First-principles data

| formula | space group | functional | volume per atom [A^3/atom] |
|---|---|---|---|
| ZrRu2Ge | Fm-3m | LDA | 14.8 |